the aqueous oxidation of the Si-Si bond of Si(OH)3-SiH2F (a cluster model of silicon) by H2O2, 3 further explicit waters, etchant at 1 mol/L, multistep oxidation | DLPNO-CCSD(T)/CBS//B3LYP-D4 plus ωB97M-V/SMD solvation (remark: this method missed its lab check; the change with temperature is unreliable) | log10 of the Eyring rate constant per bond (s⁻¹) at 80 °C and 1 M etchant 0.3